## InGaY4P6 (Cm)
r2SCAN results
mean distance between the P site and its first-shell neighbors: 2.725 angstrom